Simulation summary

According to ωB97X-D3(BJ), the homogeneous gas reaction in which Pt(CH3)2(CO)2 and AlH3 swap ligands to yield PtH(CH3)(CO)2 and AlH2(CH3) has a Pt-H distance (new bond, first product) of 1.60 Å, a Pt–H Mayer bond order in the first product (new bond) of 0.85, a Pt Hirshfeld charge (first product) of 0.19 e, a d(Al–C) of the new bond in the second product of 1.95 Å, an Al–C Mayer bond order in the second product (new bond) of 1.07 and a q_Hirshfeld(Al) in product 2 of 0.52 e.